First-principles data

Within r2SCAN+rVV10, PbSn2GeBr8 (space group P2/m) is found to have an average electron effective mass of 0.41 m₀. Within r2SCAN+U+rVV10, KBaMnBr5 (space group C2/c) is found to have a formation energy relative to the convex hull of 119 meV atom⁻¹ and a crystal density of 3.37 g/cm^3. Within r2SCAN+U, BaYb2CoO5 (space group Pnma) is found to have a magnitude of m_s(Yb) with SOC of 0.82 Bohr magnetons, a magnitude of m_s(Co) with SOC of 2.46 Bohr magnetons and a net spin moment μ_S from a spin-orbit calculation of 3.00 μB per formula unit. KTlIrF6 (space group P-31c) was studied in hybrid DFT (HSE06), where its calculated minimum direct band gap equals 2.10 eV. RbPuAu2Sb2 (space group P-3m1) was studied in r2SCAN+rVV10, where its net magnetic moment μ equals 0.00 μB/atom. Ti2Sb (space group Pnma) was studied in DFT (r2SCAN), where its real part ε_1 of the complex permittivity for 633 nm light equals 1.7 and its absorptive part ε_2 of the complex permittivity for 633 nm light equals 19. Measurements on LaAl (Cmcm) find a density of 5.145 g/cm³ (X-ray density). LaAl (space group Cmcm) was studied in DFT (r2SCAN), where its shear elastic modulus equals 35.7 GPa, its tensile modulus equals 87.9 GPa, its Poisson ratio equals 0.23, its crystal density equals 5.18 g/cm^3, its bulk modulus −V(∂P/∂V) equals 54.3 GPa and its elastic anisotropy index Aᵁ equals 0.15. Within DFT (r2SCAN), HfTiRu2 (space group P4/mmm) is found to have a plasma frequency of 4.28 eV, a v_F,rms of 7.28 ×10⁵ m/s, an interconnect figure of merit ρλ of 20.2 ×10⁻¹⁶ Ω m², a ħω_p,min of 4.23 eV, a highest plasma frequency ω_p in any direction of 4.30 eV and a ρ × λ (best axis) of 20.1 ×10⁻¹⁶ Ω m². Lu3Y5O12 (space group P1) was studied in DFT (r2SCAN), where its splitting of the top two valence bands equals 0.01 eV. Ti2Mo2Ni (space group I4/mmm) was studied in DFT (r2SCAN), where its average Bader charge of Ti equals 1.24 e, its average Bader charge of Mo equals -0.56 e and its average Bader charge of Ni equals -1.36 e. Within DFT (r2SCAN), YPd2Zn (space group P63/mmc) is found to have a shear elastic modulus of 39.0 GPa, a tensile modulus of 105 GPa, a Poisson ratio of 0.34, a crystal density of 8.24 g/cm^3, a bulk modulus −V(∂P/∂V) of 111 GPa and an elastic anisotropy index Aᵁ of 0.04. Within DFT (r2SCAN), Mg4InBi (space group P4/mmm) is found to have a DOS(E_F) of 0.077 per eV per atom. K2NbBr4Cl2 (space group C2/m) was studied in r2SCAN+rVV10 shifted to the HSE06 gap, where its static index of refraction (electronic only) equals 1.93, its clamped-ion dielectric permittivity ε(∞) equals 3.73, its n(589 nm) equals 2.00, its Δn (long-wavelength limit) equals 0.014, its refractive-index anisotropy at 589 nm equals 0.031 and its direct absorption onset at α = 1 μm⁻¹ equals 1.88 eV. Within r2SCAN+U, Cu6MnO8 (space group Fm-3m) is found to have a shear elastic modulus of 34.7 GPa, a tensile modulus of 96.6 GPa, a Poisson ratio of 0.39, a crystal density of 5.06 g/cm^3, a bulk modulus −V(∂P/∂V) of 150 GPa and an elastic anisotropy index Aᵁ of 0.09. MgPtP (space group Pmc21) was studied in DFT (r2SCAN), where its real part ε_1 of the complex permittivity for 633 nm light equals 20 and its absorptive part ε_2 of the complex permittivity for 633 nm light equals 17. Mg2Ir5AlSi2 (space group P4/mbm) was studied in DFT (r2SCAN), where its imaginary dielectric function ε_2 (interband only) at 3 eV equals 11 and its imaginary dielectric function ε_2 (interband only) at 5 eV equals 6.9.